Calculated properties

Formula	Case	Method	Nuclear quadrupole coupling constant (NQCC) of gallium-69 [MHz]	Asymmetry parameter η	Voronoi spin population of the atom [electrons]	s-projected spin magnetization within the atom's PAW sphere [electrons]	Atomic p spin population ρp (PAW sphere) [electrons]
GaN	nitrogen vacancy defect adjacent to a manganese dopant on a gallium site, charge 0, spin 5/2, about Cs symmetry, nucleus: Ga with 4 N at 1.94 to 1.97 Å, 5.13 Å from the atom with the most spin	HSE06	6.86	0.04	0.004	0.001	0.003